Computed values

According to r²SCAN, YScAu4Ga2 (space group R-3m) has a V_zz(Ga) of 2.06 ×10²¹ V/m², a η of the EFG at Ga of 0.00, an unsigned quadrupole coupling constant (QCC) of Ga of 8.53 MHz and a highest nuclear quadrupole resonance frequency of gallium of 4.27 MHz.